{"compound": "C10H10AgClN4O4S", "space_group": "P21212", "method": "r2SCAN+rVV10", "m_e*[100] [m₀]": 2.3, "electron effective mass along b [m₀]": 26, "electron effective mass along [001] [m₀]": 32}
{"compound": "triclinic Pt₆AuB₃", "space_group": "No. 1", "method": "r2SCAN", "minimum Pt–B interatomic distance [Å]": 2.07, "minimum Pt–Au interatomic distance [Å]": 2.76}
{"compound": "monoclinic TlAgAuS₂", "space_group": "No. 13", "method": "r2SCAN", "density of states at the Fermi level with spin-orbit coupling [per eV per atom]": 0.43}
{"compound": "tetragonal VNi₉In₂", "space_group": "No. 123", "method": "r2SCAN", "average net Bader charge per V atom [e]": 1.16, "average net Bader charge per Ni atom [e]": -0.25, "average net Bader charge per In atom [e]": 0.54}
{"compound": "monoclinic Zr₄CS", "space_group": "No. 12", "method": "r2SCAN", "average net Bader charge per Zr atom [e]": 0.96, "average net Bader charge per C atom [e]": -2.18, "average net Bader charge per S atom [e]": -1.67}
{"compound": "VZn7", "space_group": "Fm-3m", "method": "r2SCAN", "C11 [GPa]": 118, "C12 [GPa]": 72.6, "C44 [GPa]": 57.3}
{"compound": "C22H30N4O12Zn3", "space_group": "P-1", "method": "r2SCAN+rVV10", "E_hull [meV per atom]": 134, "cohesive energy per atom [eV per atom]": 4.70, "theoretical density [g/cm^3]": 1.86}
{"compound": "Ni2AuAl", "space_group": "P4/mmm", "method": "r2SCAN", "Drude plasma frequency [eV]": 5.40, "rms band velocity at the Fermi level [×10⁵ m/s]": 5.32, "product of resistivity and mean free path [×10⁻¹⁶ Ω m²]": 9.51, "lowest Drude plasma frequency [eV]": 5.38, "ħω_p (max) [eV]": 5.42, "electrical resistivity times electron mean free path (ρ·λ) for transport along the best axis [×10⁻¹⁶ Ω m²]": 9.35}
{"compound": "Cs2ZnOs(CN)6", "space_group": "Fm-3m", "method": "HSE06", "calculated smallest direct gap [eV]": 5.73, "calculated band-gap energy (incl. SOC) [eV]": 5.23, "calculated minimum direct band gap with spin-orbit coupling [eV]": 5.51}
{"compound": "Tl3Sc2VSe6", "space_group": "C2/m", "method": "HSE06", "calculated VBM–CBM gap [eV]": 0.39}
{"compound": "tetragonal Ni₁₂AlSb₃", "space_group": "No. 123", "method": "r2SCAN", "Ni 3d partial density of states at the Fermi level per eV per Ni atom": 0.57, "Al 3p partial density of states at the Fermi level per eV per Al atom": 0.11, "Sb 5s partial density of states at the Fermi level per eV per Sb atom": 0.014, "Sb 5p partial density of states at the Fermi level per eV per Sb atom": 0.40}
{"compound": "tetragonal SrPtGe", "space_group": "No. 109", "method": "r2SCAN", "ΔE_f [eV per atom]": -0.95}